B4 zinc oxide, ruthenium-on-zinc substitution, charge 0, spin 2, about Cs symmetry, nucleus: Zn with 4 O at 1.96 to 1.97 Å, 3.15 Å from the atom with the most spin, mean of 2 alike; PBEsol on HSE06 geometries; ⁶⁷Zn quadrupolar coupling constant CQ: -4.56 MHz; Voronoi spin population of the atom: 0.017 electrons